{"formula": "RuAl(110)/Pca2_1-Hf0.5Zr0.5O2(001)/RuAl(110) heterostructure under short-circuit boundary conditions", "case": "single-domain ordered-alloy film of 8 cation layers, abrupt interfaces, CsCl-type RuAl coherently strained to the film, cubic fluorite as the polarization reference", "xc": "PBEsol with a finer k-mesh on r2SCAN+rVV10 geometries", "remark": "the same calculation in r2SCAN+rVV10 missed its lab check; includes any change in the interface's bonding", "ΔφBn on switching P from pointing toward the electrode to pointing away from it [eV]": -0.05}